crystal & system & method & remark & ε(+2/+1) − E_VBM, 4H-SiC [eV] & ε(+1/0) − E_VBM, 4H-SiC [eV] \\
\hline
interstitial O near the interface of SiO2 with the ±c faces of 4H-SiC & 0.7 Å into the amorphous SiO2 from interface 1, the Si face, (0001), of 4H-SiC against SiO2, bonded to 1 C + 1 Si at charge +2, bonded to 1 Si at charge -2 & TASK & one site in one model; a metastable level in HSE06; the same calculation in HSE06 missed its lab check & 0.23 & 0.12 \\